Computed values

Formula	Space group	Theory	Result
AuCrO4	P-1	r²SCAN+U	calculated band gap E_g 0.82 eV
ordered Mg0.5Cd0.5Br2	R-3m	r²SCAN+rVV10	formation energy from the elements -1.37 eV atom⁻¹
AgMg2GaS4	I-42m	r2SCAN	max. principal κ_L (300 K, BTE, r2SCAN) 3.68 W m⁻¹ K⁻¹
CdZn2S3	Cc	r2SCAN	max. principal κ_L (300 K, BTE, r2SCAN) 11.38 W m⁻¹ K⁻¹